## O vacancy in amorphous Ga–Zn–O with a cation ratio Ga:Zn of 1:5, 150-atom sample no. 5
DD-PBE0 + transition-state theory with r2SCAN prefactors results
remark: a learned potential made the glass; not checked against measurements
activation energy Ea for diffusion of the defect with charge +2 between 100 and 400 °C: 1.49 eV
common logarithm of the pre-exponential diffusion constant D₀ in cm² s⁻¹, charge state +2, 100 to 400 °C: -1.4

## a-In-Ga-Zn-O (In:Ga:Zn = 1:2:1) containing an H_i defect, 171-atom sample no. 5
HISS + transition-state theory with r2SCAN prefactors results
remark: a learned potential made the glass; the activation energy is too high, to judge by measurements
activation energy Ea for diffusion of the defect with charge +1 between 100 and 400 °C: 1.24 eV
common logarithm of the pre-exponential diffusion constant D₀ in cm² s⁻¹, charge state +1, 100 to 400 °C: -1.7

## O vacancy in amorphous In–Ga–O with a cation ratio In:Ga of 3:1, 180-atom sample no. 2
HSE06 (relaxed in HSE06) + transition-state theory with r2SCAN prefactors results
remark: a learned potential made the glass; not checked against measurements
activation energy Ea for diffusion of the defect with charge +2 between 100 and 400 °C: 1.71 eV
common logarithm of the pre-exponential diffusion constant D₀ in cm² s⁻¹, charge state +2, 100 to 400 °C: -0.6

## an O vacancy in amorphous InGaZnO4 of low density (5.53 g/cm³), 168-atom sample no. 4
r2SCAN + transition-state theory results
remark: a learned potential made the glass; not checked against measurements; corrected for the glass's own relaxation
activation energy Ea for diffusion of the defect with charge +2 between 100 and 400 °C: 1.30 eV
common logarithm of the pre-exponential diffusion constant D₀ in cm² s⁻¹, charge state +2, 100 to 400 °C: -0.6

## a-In-Ga-Zn-O (In:Ga:Zn = 3:2:1) containing an H_i defect, 174-atom sample no. 1
DD-PBE0 + transition-state theory with r2SCAN prefactors results
remark: a learned potential made the glass; the activation energy is too high, to judge by measurements
activation energy Ea for diffusion of the defect with charge +1 between 100 and 400 °C: 1.24 eV
common logarithm of the pre-exponential diffusion constant D₀ in cm² s⁻¹, charge state +1, 100 to 400 °C: -1.4

## interstitial H in amorphous In-Ga oxide (In:Ga = 1:5), 180-atom sample no. 1
DD-PBE0 + transition-state theory with r2SCAN prefactors results
remark: a learned potential made the glass; the activation energy is too high, to judge by measurements
activation energy Ea for diffusion of the defect with charge +1 between 100 and 400 °C: 1.41 eV
common logarithm of the pre-exponential diffusion constant D₀ in cm² s⁻¹, charge state +1, 100 to 400 °C: -1.3

## interstitial H in amorphous In-Ga-O with an In/Ga atomic ratio of 2/1, 180-atom sample no. 4
HSE06 + transition-state theory with r2SCAN prefactors results
remark: a learned potential made the glass; the activation energy is too high, to judge by measurements
activation energy Ea for diffusion of the defect with charge +1 between 100 and 400 °C: 1.20 eV
common logarithm of the pre-exponential diffusion constant D₀ in cm² s⁻¹, charge state +1, 100 to 400 °C: -1.9

## vacant O site in amorphous In–Ga–Zn oxide (In:Ga:Zn = 2:1:1), 171-atom sample no. 1
DD-PBE0 + transition-state theory with r2SCAN prefactors results
remark: a learned potential made the glass; not checked against measurements; corrected for the glass's own relaxation
activation energy Ea for diffusion of the defect with charge +2 between 100 and 400 °C: 1.49 eV
common logarithm of the pre-exponential diffusion constant D₀ in cm² s⁻¹, charge state +2, 100 to 400 °C: -0.4

## interstitial H in amorphous In-Zn oxide (In:Zn = 5:1), 174-atom sample no. 5
DD-PBE0 + transition-state theory with r2SCAN prefactors results
remark: a learned potential made the glass; the activation energy is too high, to judge by measurements
activation energy Ea for diffusion of the defect with charge +1 between 100 and 400 °C: 1.35 eV
common logarithm of the pre-exponential diffusion constant D₀ in cm² s⁻¹, charge state +1, 100 to 400 °C: -0.4

## a-In2O3 with interstitial H, 180-atom sample no. 2
HSE06 (relaxed in HSE06) + transition-state theory with r2SCAN prefactors results
remark: a learned potential made the glass; the activation energy is too high, to judge by measurements
activation energy Ea for diffusion of the defect with charge +1 between 100 and 400 °C: 1.18 eV
common logarithm of the pre-exponential diffusion constant D₀ in cm² s⁻¹, charge state +1, 100 to 400 °C: -1.8

## vacant O site in amorphous In–Ga–Zn oxide (In:Ga:Zn = 1:3:6), 154-atom sample no. 8
r2SCAN + transition-state theory results
remark: a learned potential made the glass; not checked against measurements
activation energy Ea for diffusion of the defect with charge +2 between 100 and 400 °C: 1.07 eV
common logarithm of the pre-exponential diffusion constant D₀ in cm² s⁻¹, charge state +2, 100 to 400 °C: -2.0

## interstitial H in amorphous In-Zn-O with an In/Zn atomic ratio of 1/2, mean over samples
HSE06 (relaxed in HSE06) + transition-state theory with r2SCAN prefactors results
remark: a learned potential made the glass; the activation energy is too high, to judge by measurements
activation energy Ea for diffusion of the defect with charge +1 between 100 and 400 °C: 1.26 eV